Q: What does DD-r2SCANH with spin-orbit coupling give for W2Sb2O11 in R32?
A: The excess of the least direct gap over the band gap by DD-r2SCANH is 0.03 eV.

Task: estimate the HSE06 result for Ti3Fe2O9 in C2/c.
Answer: calculated band gap 3.59 eV

Q: What does r2SCAN give for In4LaBa2B4N4 in P3m1?
A: The volume is 21.4 Å³/atom.

Q: What does r2SCAN+rVV10 give for CuTb8Ag8Rb15Cl48 in R3m?
A: The volume is 29.6 Å³/atom.

Task: estimate the PBEsol result for V17S32 in C2/m.
Answer: bulk modulus 52 GPa

Task: estimate the r2SCAN+U result for Fe2Ra2GeO7 in P21.
Answer: net moment 0.00 μB/atom

Q: What does r2SCAN give for a neutral N vacancy in Hf3MgN4 in Pm-3m (N-rich conditions)?
A: The defect formation energy is 3.97 eV.

Task: estimate the HSE06 result for AlN in Pbam.
Answer: calculated band gap 5.39 eV
In the lab, AlN (phase not stated) shows a band gap of 6.0 eV (gate dielectric).